## AuClF2 in Pnna
r2SCAN+rVV10 results
electron effective mass along [001]: 1.7 mₑ
electron effective mass along [010]: 3.1 mₑ
m_e* along a: 4.2 mₑ

## Sr2F5 in Ibam
HSE06 hybrid DFT results
calculated bandgap: 0.0 eV

## AlPtRhMn in I-4m2
r2SCAN meta-GGA results
shortest Mn–Pt distance: 2.64 Å
shortest Mn–Rh distance: 2.64 Å
shortest Rh–Al distance: 2.64 Å

## Ir2Al2Si in P-3m1
r2SCAN meta-GGA results
atomic volume: 15 A^3/atom

## RhCr3P4 in Pm
r2SCAN meta-GGA results
shortest Cr–P distance: 2.33 Å
shortest Rh–P distance: 2.41 Å

## Ta4W3Ru in Pmmm
r2SCAN meta-GGA results
worst-axis resistivity scaling figure of merit ρ_0 × λ: 13.5 ×10⁻¹⁶ Ω m²

## Y6SiSe2S3 in C2/m
r2SCAN meta-GGA results
worst-axis resistivity scaling figure of merit ρ_0 × λ: 22.2 ×10⁻¹⁶ Ω m²

## Ni2PdAs in Cmcm
r2SCAN meta-GGA results
As NQCC (absolute value): 37.8 MHz
highest As NQR frequency: 21.1 MHz

## Ag2PtCa8 in C2/m
r2SCAN meta-GGA results
intensity reflection coefficient at 450 nm: 55 %
intensity reflection coefficient at 550 nm: 63 %
intensity reflection coefficient at 633 nm: 67 %
intensity reflection coefficient at 650 nm: 68 %

## MoTaO5 in C2/c
HSE06 hybrid DFT results
calculated minimum vertical gap between the valence and conduction bands: 1.55 eV

## ordered Y2Sn0.5Ge0.5Te in I-4m2
r2SCAN+rVV10 results
remark: metallic, and in good metals electrons carry most of the heat
Pugh's ratio B/G: 1.57
longitudinal sound velocity v_L: 4.46 km/s
transverse acoustic velocity: 2.62 km/s
average acoustic velocity: 2.90 km/s
Debye characteristic temperature: 283 K
κ_min: 0.58 W/mK

## Cu2O2F in I4/mmm
r2SCAN meta-GGA results
interband contribution to ε_2 at 0.5 eV: 1.6
interband contribution to ε_2 at 0.75 eV: 13
interband contribution to ε_2 at 1 eV: 13
interband contribution to ε_2 at 1.25 eV: 17
interband contribution to ε_2 at 1.5 eV: 19
interband contribution to ε_2 at 2 eV: 6.0

## Rb3Tl3PuBr8 in R-3m
r2SCAN+rVV10 results
electron density-of-states effective mass: 0.44 mₑ
electron effective density of states (Nc) at 300 K: 7.3e+18 cm^-3
spacing of the two lowest conduction bands in the spin channel of the CBM: 0.29 eV
energy separation to the opposite-spin conduction band minimum: 0.05 eV
m_h* (DOS): 19 mₑ
effective density of states in the valence band at 300 K: 2e+21 cm^-3

## ZnRhSc3 in Cmcm
r2SCAN meta-GGA results
mean net atomic charge of Sc from Bader analysis: 1.21 e
mean net atomic charge of Rh from Bader analysis: -2.36 e
mean net atomic charge of Zn from Bader analysis: -1.26 e

## Ga4Pt2MgSc in Amm2
r2SCAN meta-GGA results
Fermi-level DOS projected onto Sc 3d orbitals (per eV per Sc atom): 0.73
Fermi-level DOS projected onto Pt 5d orbitals (per eV per Pt atom): 0.17
Fermi-level DOS projected onto Ga 4s orbitals (per eV per Ga atom): 0.040
Fermi-level DOS projected onto Ga 4p orbitals (per eV per Ga atom): 0.30

## AlV3Nb2 in P63/mmc
r2SCAN meta-GGA results
intensity reflection coefficient at 450 nm: 58 %
intensity reflection coefficient at 550 nm: 58 %
intensity reflection coefficient at 633 nm: 60 %
intensity reflection coefficient at 650 nm: 60 %

## Ta2La2O5Se2 in I4/mmm
HSE06 hybrid DFT results
calculated bandgap: 0.0 eV

## ScZr3Ir4 in Pmmm
r2SCAN meta-GGA results
remark: metallic, and in good metals electrons carry most of the heat
Pugh's ratio B/G: 3.58
longitudinal sound velocity v_L: 4.57 km/s
transverse acoustic velocity: 2.06 km/s
average acoustic velocity: 2.32 km/s
Debye characteristic temperature: 266 K
κ_min: 0.72 W/mK

## CsCmO2 in P63/mmc
r2SCAN meta-GGA results
n(Cs 5p) per atom summed over filled states: 5.9
Cs 5p-band center vs. VBM (occupied states): -9.00 eV
Cm 6d electron count per atom (filled states): 1.2
occupied Cm 6d band center relative to the VBM: -2.81 eV
Cm 5f electron count per atom (filled states): 7.1
occupied Cm 5f band center relative to the VBM: -1.23 eV

## RhCu6Zn in P-6m2
r2SCAN meta-GGA results
smallest copper–copper separation d_min: 2.55 Å
shortest Cu–Zn distance: 2.58 Å
shortest Rh–Cu distance: 2.58 Å

## ordered BaZr0.5Ti0.5O3 in Fm-3m
r2SCAN shifted to the HSE06 gap results
n_∞: 2.15
electronic dielectric constant: 4.64
refractive index n (λ = 589 nm): 2.22
Abbe coefficient: 25
direct absorption onset at α = 1 μm⁻¹: 4.08 eV
calculated blueshift of the absorption onset from the bandgap: 0.21 eV

## LiMnPO4F in P-1
r2SCAN+U shifted to the HSE06 gap results
RI at 589 nm (vibration direction 50° from a): 1.66
refractive index at 589 nm for light polarized at 32° to b: 1.79
n(589 nm) at 33° from c: 1.90

## Np3Tl2LiO12 in R-3m
r2SCAN shifted to the HSE06 gap results
ordinary index n_o at 589 nm (E ⊥ c): 2.38
RI at 589 nm (along c): 2.16

## Ca2CdO2Cl2 in C2/m
r2SCAN meta-GGA results
electron eff. mass (19° off the (100) normal): 0.44 mₑ
electron effective mass along [010]: 0.52 mₑ
electron effective mass at 19° from the c axis: 0.53 mₑ